First-principles data

Q: What does HSE give for CuAl2-type AgIn2 (-4.5% equibiaxial strain in (110))?
A: The computed band gap Eg is 0.00 eV.
As measured, unstrained AgIn2 (C16, I4/mcm) has a band gap of 0 eV (a metal, no gap).